Q: What does WC give for the (110) facet of rock salt YBi (Fm-3m, #225) (6.6 Å film)?
A: The density of states N(E) averaged over approximately EF ± 0.2 eV is 0.493 states/eV per atom.